DFT results

We ran r2SCAN on PdIn$_{2}$Br$_{4}$Cl$_{2}$ in I4/mmm, No. 139 (-0.5% [001] uniaxial strain) and found that its calculated bandgap energy is 0.0 eV. We ran HSE12 on ordered Ta$_{0.5}$Nb$_{0.5}$Rh$_{3}$ in P4/mmm, No. 123 (-4.5% equibiaxial strain in (001)) and found that its calculated bandgap energy is 0.0 eV.